Computed values

inward migration of atomic hydrogen at the (111) surface of platinum, 14.8 hydrogen adatoms per square nanometer (7 per cell), all left on the surface but the most weakly bound, which moves from its best surface site to its best buried site no deeper than 2.15 Å
functional: r2SCAN+rVV10 on rescaled rev-vdW-DF2 geometries
remark: not checked against measurements
overall activation energy (no ZPE): 0.94 eV

Ge(100)-2×1 with the dangling bond of every dimer atom saturated by one H, etch step (*Ge)2(*GeH)GeH + CF3(g) → (*Ge)2(*GeH)Ge• + CHF3(g) (CF3• taking H), cell area 1.28 nm²
functional: rev-vdW-DF2//r2SCAN+rVV10
remark: r2SCAN+rVV10 missed its lab check on barriers; no saddle was found; semilocal DFT tends to lower or remove radicals' barriers
maximum energy increase from any state to any later state along the reaction path, counting desorption: 0.16 eV

H-covered GaN(0001), with one Si atom in the nearest like top site that isn't bonded to the site, reaction H* + H* → H2(g) (recombinative desorption) at two neighbouring top atoms (Ga-H and Ga-H), H on three top atoms in four, 1.05 nm² cell
functional: ωB97M-V//r2SCAN+rVV10
remark: r2SCAN+rVV10 missed its lab check on barriers; its electronic state is in doubt
energetic span δE, max(E_j − E_i) with state j after state i, desorption included: 2.54 eV

inward migration of atomic hydrogen at the (111) surface of iridium, θ_H = 1.7 atoms/nm², lowest surface minimum → lowest subsurface minimum ≤ 2.15 Å deep
functional: rev-vdW-DF2
overall activation energy (no ZPE): 1.69 eV
zero-point vibrational energy (ZPVE) correction to the barrier height: -0.01 eV
frequency prefactor evaluated at 300 °C: 5.2e+12 s⁻¹

inward migration of N at the NiSi2(111) surface with Si termination, θ_N = 2.0 atoms/nm², lowest surface minimum → lowest subsurface minimum ≤ 2.58 Å deep
functional: r2SCAN+rVV10 on rescaled rev-vdW-DF2 geometries
remark: not checked against measurements
overall activation energy (no ZPE): 1.50 eV

LaF3 surface with (0001) orientation, ligand transfer F* + In(CH3)3 → CH3* + InF(CH3)2, which hands CH3 to a top La atom (originally bonded to 9 F), 1.33 nm² supercell
functional: ωB97M-V//r2SCAN+rVV10
remark: r2SCAN+rVV10 missed its lab check on barriers; a higher saddle may lie on the way; no saddle was found
highest overall barrier between any state and a later state, with the desorption step counted: 2.79 eV

(2×1) phase of Cl-covered Si(001), reaction SiH3(g) + Cl* → SiH3Cl(g) (abstraction by a radical) at a surface Ge atom next to Si, 2.36 nm² supercell
functional: HSE06-D3(BJ)//r2SCAN+rVV10 with a CCSD(T) cluster correction
remark: r2SCAN+rVV10 missed its lab check on barriers; no saddle was found
energetic span δE, max(E_j − E_i) with state j after state i, desorption included: 0.30 eV

outward O diffusion step at the RhAl(110) surface terminated by Al and Rh, 5.3 O/nm² adlayer (4 per cell), initial state: weakest-bound atom at its most stable site up to 2.15 Å deep, final state: at its most stable surface site, others adsorbed throughout
functional: r2SCAN+rVV10 on rescaled rev-vdW-DF2 geometries
remark: not checked against measurements
overall activation energy (no ZPE): 0.20 eV

fluorinated rutile SnO2(110), with 4.7 terminal F and 4.7 bridging F per nm², etch step *SnF + *O + HF(g) + HF(g) → *SnF-F + *O-H + HF(g) (HF splitting its H-F bond over SnF and O, with a second HF as the proton's relay), cell area 1.29 nm²
functional: r2SCAN+rVV10
remark: not checked against measurements; a higher saddle may lie on the way; other bonds change too; sensitive to the slab's thickness; the saddle covers only a later part of the step
maximum energy increase from any state to any later state along the reaction path, counting desorption: 1.93 eV

Rh(111) with 1.0 F/nm² on the terrace, etch step *RhF + *F → RhF2(g) (the Rh is an adatom, and takes F from the terrace), 0.99 nm² supercell
functional: r2SCAN+rVV10
remark: not checked against measurements; a higher saddle may lie on the way; r2SCAN+rVV10's magnetism here may be an artefact; the open-shell product is less sure
highest overall barrier between any state and a later state, with the desorption step counted: 3.57 eV

hydroxylated monoclinic HfO2(-111), OH_t = 2.3 nm⁻² and OH_br = 2.3 nm⁻² (t = terminal, br = bridging), etch step *Hf + *OH + HI(g) → *Hf-I + H2O(g) (HI turning OH into H2O), 1.31 nm² supercell
functional: HSE06-D3(BJ)//r2SCAN+rVV10
remark: not checked against measurements; no saddle was found; the barrier from the intact adsorbed state is unknown
highest overall barrier between any state and a later state, with the desorption step counted: 1.15 eV

amorphous SiO2 with 4.1 OH per nm², etch step (*O)SiF3 + HCOOH(g) → *OH + SiF3(OCHO)(g) (HCOOH breaking the last Si-O back bond; once the site has reacted with 2 HF), at the Si that starts bonded to F at 1.56, F at 1.57, F at 1.57 and O at 1.60 Å, whose 1.60 Å bond breaks, 1.45 nm² cell
functional: rev-vdW-DF2//r2SCAN+rVV10
remark: r2SCAN+rVV10 missed its lab check on barriers; a better way to the gas may need less; a higher saddle may lie on the way; one patch of a glass that a learned potential made; one site of one small amorphous model; the saddle covers only a later part of the step; the surface is metastable, as it has a lower form
maximum energy increase from any state to any later state along the reaction path, counting desorption: 1.12 eV

outward diffusion of B at the Si-terminated tetragonal MoSi2(112) surface, 1.2 B atoms/nm², from its most stable site up to 2.15 Å deep to that on the surface
functional: RPBE on rescaled rev-vdW-DF2 geometries
remark: not checked against measurements
overall activation energy (no ZPE): 0.87 eV

Mo(110), with half a layer of O in threefold hollows (2×1), etch step *Mo + *OH + HCl(g) → *Mo-Cl + H2O(g) (HCl turning OH into H2O; once the site has reacted with 1 HCl), 1.12 nm² supercell
functional: r2SCAN+rVV10
remark: not checked against measurements; a better way to the gas may need less
highest overall barrier between any state and a later state, with the desorption step counted: 0.83 eV

inward diffusion of C at the Ru(0001) surface, 1.7 C atoms/nm², from its most stable site on the surface to that up to 2.15 Å deep
functional: rev-vdW-DF2
overall activation energy (no ZPE): 1.62 eV
zero-point vibrational energy (ZPVE) correction to the barrier height: 0 eV
frequency prefactor evaluated at 300 °C: 6.5e+12 s⁻¹

near-surface O migration away from the bulk at Al-terminated θ-CuAl2(001), 5.5 O/nm² adlayer (4 per cell), initial state: weakest-bound atom at its most stable site up to 2.15 Å deep, final state: at its most stable surface site, others adsorbed throughout
functional: RPBE on rescaled rev-vdW-DF2 geometries
remark: not checked against measurements
overall activation energy (no ZPE): 0.85 eV

H in-diffusion at Ni/Si-terminated NiSi(111), axes b < a < c, 1.3 H atoms/nm², from its most stable site on the surface to that up to 2.15 Å deep
functional: r2SCAN+rVV10 on rescaled rev-vdW-DF2 geometries
remark: not checked against measurements; a lower route may have been missed
overall activation energy (no ZPE): 1.44 eV

inward migration of atomic hydrogen at the (111) surface of aluminum, θ_H = 2.0 atoms/nm², lowest surface minimum → lowest subsurface minimum ≤ 2.15 Å deep
functional: r2SCAN+rVV10 on rescaled rev-vdW-DF2 geometries
overall activation energy (no ZPE): 0.63 eV

hydroxylated monoclinic ZrO2(001), with 7.5 bridging OH per nm², reaction O-H* + HfCp(NMe2)3 → O-Hf(C5H5)(NMe2)2* + HNMe2 (first ligand exchange), cell area 1.07 nm²
functional: rev-vdW-DF2//r2SCAN+rVV10
remark: r2SCAN+rVV10 missed its lab check on barriers; crowded by its periodic images; includes a rearrangement after desorption
overall barrier height including desorption, max(E_j − E_i) over all states i and later states j: 0.15 eV

Si(111) with every top Si atom bearing a single F, etch step (*Si)3Si• + CCl4(g) → (*Si)3SiCl + CCl3(g) (the dangling bond taking Cl from CCl4), 1.15 nm² supercell
functional: RPBE//r2SCAN+rVV10
remark: r2SCAN+rVV10 missed its lab check on barriers; no saddle was found; semilocal DFT tends to lower or remove radicals' barriers; the barrier from the intact adsorbed state is unknown
highest overall barrier between any state and a later state, with the desorption step counted: 0.00 eV

Ti(0001) with 7.6 F/nm² on the terrace, etch step *TiF + *F → TiF2(g) (the Ti is an adatom, and takes F from the terrace), 1.19 nm² supercell
functional: rev-vdW-DF2//r2SCAN+rVV10
remark: not checked against measurements; its electronic state is in doubt; r2SCAN+rVV10's magnetism here may be an artefact; the initial surface has a lower form; the open-shell product is less sure
highest overall barrier between any state and a later state, with the desorption step counted: 4.29 eV

inward migration of F at the Mo3Si(110) surface with Si termination, θ_F = 1.5 atoms/nm², lowest surface minimum → lowest subsurface minimum ≤ 2.15 Å deep
functional: RPBE on rescaled rev-vdW-DF2 geometries
remark: not checked against measurements; the saddle leads to a state with a displaced host atom
overall activation energy (no ZPE): 5.64 eV

S migration (outward) at RuAl(100) (Al termination), 1.4 S/nm², most stable site at 2.15–4.3 Å depth → most stable site at depth ≤ 2.15 Å
functional: RPBE on rescaled rev-vdW-DF2 geometries
remark: not checked against measurements; the saddle leads to a state with a displaced host atom
overall activation energy (no ZPE): 0.70 eV

H-terminated AlN(0001), reaction NH2(g) + H* → NH3(g) (abstraction by a radical) at a surface Al atom, H on 3 of every 4 surface atoms, 1.00 nm² slab cell
functional: RPBE//r2SCAN+rVV10
remark: r2SCAN+rVV10 missed its lab check on barriers; no saddle was found
energetic span δE, max(E_j − E_i) with state j after state i, desorption included: 1.91 eV

outward diffusion of B at the Si-terminated CoSi2(111) surface, 2.0 B atoms/nm², from its most stable site 2.58 to 5.16 Å deep to that up to 2.58 Å deep
functional: RPBE on rescaled rev-vdW-DF2 geometries
remark: not checked against measurements; the thin clean slab is slightly more stable with its upper planes slid
overall activation energy (no ZPE): 0.47 eV

hydroxylated MgO(111), 13.1 bridging OH/nm², reaction O-H* + Hf(NMe2)4 → O-Hf(NMe2)3* + HNMe2 (first ligand exchange), 0.91 nm² supercell
functional: RPBE//r2SCAN+rVV10
remark: r2SCAN+rVV10 missed its lab check on barriers; crowded by its periodic images; includes a rearrangement after desorption
energetic span δE, max(E_j − E_i) with state j after state i, desorption included: 1.91 eV

inward migration of H at the IrSi(011) surface with Si termination, axes b < a < c, 1.3 H atoms/nm², from its most stable site on the surface to that up to 2.15 Å deep
functional: rev-vdW-DF2
remark: not checked against measurements
overall activation energy (no ZPE): 1.34 eV
zero-point vibrational energy (ZPVE) correction to the barrier height: -0.01 eV
frequency prefactor evaluated at 300 °C: 6.1e+12 s⁻¹

Co(0001) with 7.1 Cl/nm² on the terrace, etch step *CoCl2 + *Cl → CoCl3(g) (the Co is an adatom, and takes Cl from the terrace), 0.84 nm² supercell
functional: RPBE//r2SCAN+rVV10
remark: not checked against measurements; the open-shell product is less sure
highest overall barrier between any state and a later state, with the desorption step counted: 0.16 eV

α-AlF3(01-12) at its fivefold-coordinated site, ligand transfer F* + SnCl4 → Cl* + SnFCl3, which hands Cl to a top Al atom (originally bonded to 5 F), 1.92 nm² supercell
functional: RPBE//r2SCAN+rVV10
remark: r2SCAN+rVV10 missed its lab check on barriers; a higher saddle may lie on the way; no saddle was found; the ligand ends on another atom
highest overall barrier between any state and a later state, with the desorption step counted: 0.71 eV

Nb(110) with 0.8 Cl/nm² on the terrace, etch step *NbO + *Cl → NbOCl(g) (the Nb is an adatom, and takes Cl from the terrace), 1.23 nm² supercell
functional: r2SCAN+rVV10
remark: not checked against measurements; the open-shell product is less sure; the saddle may be that of another motion
highest overall barrier between any state and a later state, with the desorption step counted: 5.93 eV

H-terminated GaN(0001), reaction Mg(C5H5)2(g) + H* → MgC5H5* + C5H6(g) (exchange with a surface group; the molecule's C atom bonds to the surface group's H atom, and the rest of the molecule stays on the surface) at a surface Ga atom, H on 3 of every 4 surface atoms, 1.05 nm² slab cell
functional: rev-vdW-DF2//r2SCAN+rVV10
remark: not checked against measurements; other bonds change too
energetic span δE, max(E_j − E_i) with state j after state i, desorption included: 1.74 eV

H migration (outward) at Al3Ta(110) (Al termination), H overlayer of areal density 10.0 nm⁻² (7 atoms per cell), most weakly held atom rising from its optimal site 2.15 to 5 Å beneath the surface to its optimal site no more than 2.15 Å beneath it, remainder left adsorbed
functional: BEEF-vdW on rescaled rev-vdW-DF2 geometries
remark: not checked against measurements; a lower route may have been missed
overall activation energy (no ZPE): 0.93 eV